r2SCAN predicts that BaCaAu3 [Cmcm] has a colour CIELAB (L*) of 74, a colour CIELAB (a*) of 2, a colour CIELAB (b*) of 6 and a colour CIELAB (C*) of 7.